First-principles data

compound  symmetry  system  experiment  theory  computed smallest direct gap [eV]
tetragonal NbScSr2O6  I4/m, #87  uniaxial [100] strain of +3%  -  rVV10  2.966
24R-SiC  R3m, #160  -  SiC (cubic, F-43m): smallest direct gap = 6.0 eV (300 K)  DFT-PBEsol  2.705